Calculated properties

formula, symmetry, system, method, remark, calculated E_g [eV], experimental value
ordered Hf0.75Zr0.25AuAl, Imm2, -, PBEsol, doubtful: it relaxed to a cell whose proportions differ from the given one's by over 8%, 0.00, -
ordered In0.2Al0.8As0.8Sb0.2, I-4m2, -, HISS, -, 1.98, -
potassium lithium zinc sulfide (KLiZnS2), I-4m2, -, LDA, -, 2.55, -
calcium oxide (CaO2), C2/c, -3% biaxial strain in the (001) plane, r2SCANh, -, 4.69, -
ordered Hg0.2Zn0.8Te, I-4m2, -, HSE06, -, 1.54, -
Au, -, +1% uniaxial strain along [110], revTPSS, -, 0.00, "unstrained Au (Fm-3m): band gap 0 eV (a metal, no gap)"
NaFeTiS4, Cm, at 2.5 GPa, HSE06, doubtful, 1.18, -
zirconium titanium niobium nitride (ZrTi2NbN4), R3m, on the lattice of ZrTi2VN4, HSE06, -, 0.00, -
3R-MoTe2, -, -1.5% biaxial strain in the (0001) plane, GW (G0W0 from r2SCAN), -, 1.17, "unstrained MoTe2 (2H): band gap 1.0 eV (bulk, approximate value)"
barium iron carbide (BaFe2C2), I4/mmm, +3% biaxial strain in the (001) plane, HSE06, -, 0.00, -
dhcp Pd, P63/mmc, +0.8% uniaxial strain along [11-20], vdW-DF-cx, -, 0.00, "unstrained Pd (phase not stated): band gap 0 eV (a metal, no gap)"
iron silicide (FeSi), Pm-3m, +1% biaxial strain in the (111) plane, PBEsol, -, 0.00, "unstrained FeSi (B20 (ε), P213): band gap 0.05 eV"
Cd2Zn3Te5, I-4m2, +3.6% shear strain between [100] and [001], PBEsol, -, 0.83, "Cd0.4Zn0.6Te (alloy, zincblende, F-43m): optical gap 1.7 eV (film, direct, thermally evaporated, annealed at 400 C in Ar, UV-VIS-NIR spectroscopy)"
Cu2VTeS3, Cm, +1.5% biaxial strain in the (001) plane, r2SCAN+D3(BJ), -, 0.00, -
ordered Ga1.5In0.5S3, R3, -, PBEsol, -, 0.45, -
intermetallic TiTaNbAl, F-43m, on the lattice of TiTaMoAl, r²SCAN, -, 0.00, -
rock-salt PbTe, -, +2.25% uniaxial strain along [110], DSH, -, 0.82, "unstrained PbTe (cubic, Fm-3m): band gap 0.31 eV (298 K)"
VTl2F4, I4/mmm, +0.8% biaxial strain in the (001) plane, HISS, doubtful, 2.13, -
ordered InGaTe0.5S2.5, Cm, -, HSE06+D3(BJ), -, 1.90, -
Sr2NiCuAs2, P-6m2, -, HSE06, -, 0.00, -
two-layer pseudowollastonite (CaSiO3), -, +2% biaxial strain in the (001) plane, HSE06, -, 6.40, -
Ca3Ga2As4, C2/c, -, GW (G0W0 from r2SCAN), -, 1.44, -
lutetium scandium sulfide (LuSc2S4), C2/m, -, WC, -, 0.00, -
intermetallic Y3Mg2Al, P4/mmm, -, HSE06, -, 0.00, -
BSiPN4, R3, -, DD-RSH-CAM, -, 7.05, -
BaAl2Ga2, I4/mmm, -, HSE06, -, 0.00, -
Mg4S5O3, R3, -, HSE06, -, 3.23, -
gallium aluminum antimonide (Ga2AlSb3), I-4m2, "+3.6% uniaxial strain along [100], other dimensions held", HSE06, -, 0.76, -
V10CuAg, C2/m, -, HSE12, -, 0.00, -
SrCaPt3Zn, R3m, at 10 GPa, HSE06, -, 0.00, -
intermetallic Pd7Ni, Fm-3m, -, optB86b-vdW+SOC, -, 0.00, -
Zr4CN2, I-4m2, on the lattice of Nb4CN2, HSEsol, -, 0.00, -